Computed values

When an O atom (bonded to 2 In, 1 Ga and 1 Zn; 3.65 Å from the defect) at interstitial H (charge -1; as a hydroxyl; nearest metals Zn at 2.4 Å, Ga at 2.5 Å, Ga at 2.5 Å, In at 2.7 Å and Zn at 3.2 Å) in amorphous InGaZnO4 is calculated with DFT-r2SCAN (remark: not checked against measurements; a learned potential made the glass; metals trap two of the electrons, and in HSE06 such forms are almost never as stable as charge +1; includes a lasting rearrangement of the glass; without the cell's charged background, about 0.2 eV higher per unit of positive charge; with the core hole its sign may differ), the initial-state contribution to the O 1s binding energy shift from the average over O atoms in the defect-free film is -0.02 eV and the initial-state O 1s core-level shift (CLS) from the same atom's binding energy in the pristine structure is 0.02 eV.